At the HSE level, a complex of S on the N site and a missing B atom in BN (boron nitride) (F4̄3m) (charge state -1, total spin 1/2, approximate point group C3v) shows a total boron spin population of 0.06 electrons, a total nitrogen spin population of 0.61 electrons and a total sulfur spin population of 0.33 electrons.